Task: estimate the PBEsol result for Ge10SSeTe8 (C2/m, monoclinic).
Answer: ⟨d⟩ from the Ge site to its 6 NNs 2.909 angstrom

Q: What does r2SCAN give for Cd4GeSiO8 (P2/m, monoclinic)?
A: The ⟨d⟩ from the Ge site to its 6 NNs is 1.931 angstrom.

Task: estimate the r2SCAN result for GeTa2Se4 (C2/m, monoclinic).
Answer: ⟨d⟩ from the Ge site to its 6 NNs 2.827 angstrom